First-principles data

monoclinic Sc3CrN4 (space group P2/c, monoclinic) / DFT-HSE06 / calculated minimum direct band gap 1.649 eV / maximum local spin moment 2.807 μB
orthorhombic SrMgSi (space group Pnma, orthorhombic), -2% uniaxial strain along [100] / DFT-HSE06 / calculated minimum direct band gap 0.315 eV / energy difference ΔE with respect to the unstrained lattice 3.286 meV per atom / uniaxial stress σ (positive in tension) -2.063 GPa